Simulation summary

- hexagonal PtS (platinum(II) sulfide) (P6₃mc): rSCAN (remark: doubtful: it includes the strain energy of another functional's geometry) energy relative to the P42/mmc structure 519.0 meV/atom